DFT results

Crystal & Space group & System & Theory & Result \\
\hline
La$_{6}$As$_{3}$P$_{2}$S & C2/m & - & r2SCAN+rVV10 & ε″ (interband, 0.5 eV) 0.45; ε″ (interband, 0.75 eV) 0.18; ε″ (interband, 1 eV) 0.18; ε″ (interband, 1.25 eV) 1.2; ε″ (interband, 1.5 eV) 4.1; ε″ (interband, 2 eV) 7.3 \\
GaMnAg$_{2}$S$_{4}$ & I-4 & - & HSE06 hybrid DFT & theoretical spin-resolved band gap (one channel) 3.33 eV \\
AgNO2 & C2 & - & r2SCAN+rVV10 & EFG V$_{zz}$ (O) -17.9 ×10²¹ V/m²; η$_{Q}$(O) 0.72; O NQCC (absolute value) 11.1 MHz; position of the highest-frequency peak in the oxygen NQR spectrum 3.08 MHz \\
NiCoScSi$_{2}$ & I-4m2 & - & r2SCAN meta-GGA & PDOS(E$_{F}$) of scandium 3d orbitals per eV per atom of Sc 0.58; PDOS(E$_{F}$) of cobalt 3d orbitals per eV per atom of Co 0.56; PDOS(E$_{F}$) of nickel 3d orbitals per eV per atom of Ni 0.32; PDOS(E$_{F}$) of silicon 3p orbitals per eV per atom of Si 0.20 \\
Zr$_{3}$BS$_{2}$ & C2/m & - & r2SCAN meta-GGA & ε″ (interband, 0.5 eV) 69; ε″ (interband, 0.75 eV) 48; ε″ (interband, 1 eV) 24; ε″ (interband, 1.25 eV) 18; ε″ (interband, 1.5 eV) 13; ε″ (interband, 2 eV) 12 \\
Na$_{2}$S$_{2}$O$_{8}$ (sodium persulphate) & P-1 & - & r2SCAN meta-GGA & m$_{h}$* (3° from a) 5.1 m_0; effective mass of holes at 5° to the ac-plane normal 29 m_0 \\
TlMgLa & P-62m & - & r2SCAN meta-GGA & ε″ (interband, 3 eV) 9.6; ε″ (interband, 5 eV) 6.3 \\
Sn$_{2}$In$_{2}$O$_{7}$ & Fd-3m & Mössbauer signal from 119Sn nuclei & r2SCAN meta-GGA & Sn isomer shift δ (vs. CaSnO$_{3}$ or SnO$_{2}$) 0.11 mm/s; Sn quadrupole splitting -0.92 mm/s; EFG V$_{zz}$ (Sn) 11.1 ×10²¹ V/m²; η$_{Q}$(Sn) 0.00 \\